First-principles data

crystal & symmetry & theory & bandgap calculated with spin–orbit coupling (SOC) [eV] \\
\hline
Tl$_{2}$CuCrSe$_{4}$ (thallium copper chromium selenide) & C2/c & r2SCAN+rVV10 & 0.00 \\
Zr2Te3 & P21/m & r2SCAN+rVV10 & 0.00 \\
Ag$_{2}$AuF (silver gold fluoride) & R3m & r2SCAN & 0.00 \\
K$_{4}$Pa$_{3}$PuTe$_{8}$ (potassium protactinium plutonium telluride) & R$\bar{3}$m & r2SCAN+rVV10 & 0.00 \\
Sr2BiO4 & Pbam & HSE06 & 0.00 \\
Hf2ZrAgN & P4/mmm & r2SCAN & 0.00 \\
La-Au-Zn compound La$_{6}$AuZn$_{2}$ & Fmmm & r2SCAN & 0.00 \\
Sr2InGeS5 & Cmc21 & HSE06 & 0.00 \\
Co-Pd-Pt compound CoPd$_{2}$Pt$_{5}$ & Fmmm & r2SCAN & 0.00 \\
Hf-V-Al compound Hf$_{2}$V$_{3}$Al & R$\bar{3}$m & r2SCAN & 0.00 \\
Ca$_{9}$N$_{2}$Sb$_{3}$ & P$\bar{3}$m1 & r2SCAN+rVV10 & 0.00 \\
Pd-Pt compound Pd$_{5}$Pt$_{7}$ & C2/m & r2SCAN & 0.00 \\
Ti-Zn-Sn compound Ti$_{4}$Zn$_{3}$Sn & Pmma & r2SCAN & 0.00 \\
ZrSnTe & P4/nmm & HSE06 & 0.00 \\
Ba$_{2}$PtP$_{2}$ (barium platinum phosphide) & C2/m & HSE06 & 0.00 \\
CuAuO$_{2}$ (copper gold oxide) & P6$_{3}$/mmc & r2SCAN & 0.00 \\
LaRe$_{2}$Si$_{2}$ (lanthanum rhenium silicide) & Imma & r2SCAN & 0.00 \\
Sr-Pd-Au compound Sr$_{3}$Pd$_{8}$Au & R$\bar{3}$m & r2SCAN & 0.00 \\
In$_{2}$Te (indium telluride) & P$\bar{3}$m1 & HSE06 & 0.00 \\
Pa-Tl compound Pa$_{7}$Tl & Fm$\bar{3}$m & r2SCAN & 0.00 \\
ScW4Mo5 & P4/mmm & r2SCAN & 0.00 \\
Na$_{4}$Np$_{3}$TaN$_{8}$ (sodium neptunium tantalum nitride) & R$\bar{3}$m & r2SCAN & 0.00 \\
TaWN (tantalum tungsten nitride) & P4/nmm & HSE06 & 0.00 \\
Ba-Sn compound Ba$_{5}$Sn$_{4}$ & C2/m & r2SCAN & 0.00 \\
Bi$_{2}$MgCrO$_{6}$ (bismuth magnesium chromium oxide) & P$\bar{1}$ & r2SCAN+U & 0.00 \\
Ni₂AuTe₃ & P-3m1, No. 164 & r2SCAN & 0.00 \\
GaSbTe2 & R-3m & HSE06 & 0.00 \\
HfTi$_{5}$C$_{6}$ (hafnium titanium carbide) & C2/m & r2SCAN & 0.00 \\
La-Pd-Pt compound La$_{6}$Pd$_{5}$Pt & Immm & r2SCAN & 0.00 \\
AuNiRhZn$_{3}$Zr$_{3}$ & P$\bar{6}$ & r2SCAN & 0.00 \\
Mg-Zn-Bi compound Mg$_{6}$ZnBi & Amm2 & r2SCAN & 0.00 \\
Bi$_{2}$Nb$_{3}$Se$_{6}$ (bismuth niobium selenide) & P6$_{3}$/mcm & HSE06 & 0.00 \\